| Formula | Space group | Case | Theory | Remark | Result | measured |
|---|---|---|---|---|---|---|
| La2Pt5Si2 | P4/mmm | - | PET-OMat-S (machine-learned potential) | - | bulk modulus K 125 GPa | - |
| Ti4S5Te3 | Pm | - | r2SCAN+D3(BJ) | - | ρ 4.561 g cm⁻³; mean NN distance 2.494 Å; lattice parameter along the a axis 6.133 Å; b-axis lattice constant 3.503 Å; lattice parameter c 12.46 Å; lattice angle β of the conventional cell 91.97 degrees | - |
| hcp nickel | - | under biaxial strain of -2% in the (10-10) plane | LDA (VWN) | - | net magnetization 0.59 μ_B/atom | unstrained Ni (phase not stated): saturation moment per atom 0.62 μB (total moment, spin plus orbital) |
| Au3In2 | P-3m1 | - | rSCAN | - | N(E) within ~0.2 eV of EF 0.258 states/eV per atom | - |
| Cu4In3Sn2Sb | P3m1 | - | SevenNet-l3i5 (machine-learned potential) | - | elastic constant C44 18.27 GPa; Poisson's ratio from the Hill-averaged bulk and shear moduli 0.385; longitudinal wave speed cL in a polycrystal 3.343 km s⁻¹; aggregate shear-wave velocity VS 1.448 km s⁻¹; elastic Debye temperature θD 176.0 K | - |
| LiCuZnHfS4 | P222 | +2% uniaxial strain parallel to [010] | DFT (r2SCAN) | - | hole eff. mass (directional harmonic avg.) 1.425 m₀; ΔE vs. the undeformed cell 0.802 meV per atom; stress along the uniaxial loading direction (positive for tension) 0.743 GPa | - |
| Lu3S4 | I-43d | - | MACE-MPA-0 (machine-learned potential) | without LO-TO splitting | ω_max(Γ) 285 cm-1 | - |
| RhPt5Ru4 | P4/mmm | - | DFT-PBEsol | - | computed energy gap 0.00 eV | - |
| CsGaSe2 | C2/c | - | SOGGA | - | computed energy gap 2.48 eV | - |
| KCdCrBr6 | P312 | under biaxial strain of -0.5% in the (0001) plane | DFT-PBEsol | - | maximum site-projected spin moment 2.876 Bohr magnetons; ΔE vs. the undeformed cell 0.197 meV per atom; mean in-plane stress (negative in compression) -0.182 GPa | - |
| LaYBi2 | P4/mmm | - | hybrid DFT (HSE06) | - | enthalpy of formation -1.20 eV/atom | - |
| RuIrCu2Al2 | Fmm2 | - | vdW-DF | - | N(E) within ~0.2 eV of EF 0.507 states/eV per atom | - |
| HfTa2C | Cmmm | - | DFT (LDA) | - | N(E) within ~0.2 eV of EF 0.503 states/eV per atom; average vF 3.871 10⁵ m/s | - |
| Mo4C3 | R-3m | - | OFR2 | - | N(E) within ~0.2 eV of EF 0.515 states/eV per atom | - |
| Ag3AsO3 | R3c | under biaxial strain of +0.75% in the (0001) plane | DFT-PBEsol | - | cell volume per atom 13.9 Å^3/atom | - |
| La3PbB | Pm-3m | - | PET-OMat-S (machine-learned potential) | - | bulk modulus K 46 GPa | - |
| La2Zr2S7 | Fd-3m | - | SG4 | doubtful | hole eff. mass (directional harmonic avg.) 0.323 m₀ | - |
| Ru2PtAl3 | P4/mmm | at 5 GPa | PBEsol+SOC | - | N(E) within ~0.2 eV of EF 0.483 states/eV per atom | - |
| Ta2Se3 | P21/m | under biaxial strain of -0.75% in the (100) plane | hybrid DFT (HSE06) | - | N(E) within ~0.2 eV of EF 0.283 states/eV per atom; ΔE vs. the undeformed cell 0.922 meV per atom; mean in-plane stress (negative in compression) -1.218 GPa | - |
| SC16 gallium arsenide | - | under biaxial strain of +1.6% in the (001) plane | GFN1-xTB (tight binding) | - | ΔE vs. the undeformed cell 3.806 meV per atom; mean in-plane stress (negative in compression) 1.682 GPa | - |
| CsAgC2 | P42/mmc | - | HSE12s | - | onset of the high-absorption region (α ≥ 10/μm) 4.018 eV; 589 nm reflectivity 8.774 %; index of refraction at 589 nm 1.842; imaginary part of the refractive index at 589 nm 0.000; index of refraction at 193 nm 1.429; imaginary part of the refractive index at 193 nm 0.556 | - |
| CoPd5 | R32 | under biaxial strain of -3% in the (0001) plane | DFT (r2SCAN) | doubtful: the cells may be in different spin or electronic states, so their differences needn't come from the stated change | net magnetization 0.64 μ_B/atom | - |
| In2S3 | R-3c | +3.6% shear strain between [11-20] and [1-100] | hybrid DFT (HSE06) | - | mean NN distance 2.546 Å; shortest S–neighbor distance in the first coordination shell 2.536 Å; longest S–neighbour distance in the first coordination sphere 2.745 Å | - |
| Ba2Nb5O9 | P4/mmm | - | DFT-PBEsol | - | N(E) within ~0.4 eV of EF 0.212 states/eV per atom | - |